Simulation summary

## MoIrCo3Ni3 [P-4m2]
DFT-r2SCAN results
remark: doubtful
atomic volume: 11.7 A^3/atom

## Nb3Al4 [Immm]
DFT-r2SCAN results
atomic volume: 16.5 A^3/atom